DFT results

With r2SCAN+U, we obtain for Mg₁₀Ni₉O₂₁ [No. 165] (remark: the magnetic order is undecided) a magnetic moment per atom of 0.25 Bohr magnetons per atom.